{"formula": "BrFN2Ti2", "case": "neutral titanium-site vacancy (4-fold site) in a sheet, 24-atom cell", "xc": "GGA-PBEsol", "remark": "doubtful", "CBM depth below vacuum [eV]": 7.26}